Calculated properties

[r2SCAN] Zn2Co3IrS8 (P4332), (110) surface, no spin (remark: may be polar): surface formation energy = 1.09 J m-2
[r2SCAN] Mn2Fe5 (P-1), (10-3) surface: surface formation energy = 2.21 J m-2
[r2SCAN] Be13C5N2(103) slab (I-4m2): surface formation energy = 1.91 J m-2
[r2SCAN] Nb3O(10-10) slab (R-3c): surface formation energy = 2.11 J m-2
[r2SCAN] Cu2IrMoRe2S8(110) slab (I-42m) (remark: may be polar): surface formation energy = 1.13 J m-2
[r2SCAN] KTiTe2(11-20) slab (R-3m): surface formation energy = 0.31 J m-2
[r2SCAN] Zr3O(12-32) slab (R-3m): surface formation energy = 1.86 J m-2
[r2SCAN] Sc3MnC4(100) slab (Immm): surface formation energy = 2.07 J m-2
[r2SCAN] Gd3Y13O23(111) slab (P1): surface formation energy = 1.00 J m-2
[r2SCAN] Zr4V3CrAs4 (Pm), (10-1) surface: surface formation energy = 1.90 J m-2
[r2SCAN] Ba2Sb2Te5(011) slab (P212121): surface formation energy = 0.22 J m-2
[r2SCAN+rVV10] Hg4Po3Te (P3121), (0001) surface: surface formation energy = 0.35 J m-2
[r2SCAN] Mo4Ni3Si5(311) slab (Amm2), non-spin-polarized: surface formation energy = 1.96 J m-2
[PBEsol] LaScCo2C2(001) slab (P-4m2), non-spin-polarized: surface formation energy = 1.56 J m-2
[r2SCAN] ScNi4Al3 (R-3m), (0001) surface, no spin: surface formation energy = 1.75 J m-2
[r2SCAN] Mn5Ge3C(10-10) slab (P63/mcm): surface formation energy = 1.21 J m-2
[r2SCAN] Sr2MgGe2O7 melilite(001) slab: surface formation energy = 1.05 J m-2
[r2SCAN] Mn4Rh2Cu2N(001) slab (I4/mmm): surface formation energy = 1.59 J m-2
[r2SCAN] NaNdF4(10-10) slab (P3): surface formation energy = 0.78 J m-2
[r2SCAN] W5Si3(100) slab (I4/mcm): surface formation energy = 2.48 J m-2
[r2SCAN+rVV10] Ti2MnNiSi2(10-1) slab (P21/m): surface formation energy = 2.50 J m-2
[r2SCAN] Cu4Ti3O8(12-1) slab (P2/c): surface formation energy = 0.83 J m-2
[r2SCAN] MnAl12(100) slab (Im-3): surface formation energy = 1.21 J m-2
[r2SCAN] YFe(001) slab (I41/amd): surface formation energy = 0.89 J m-2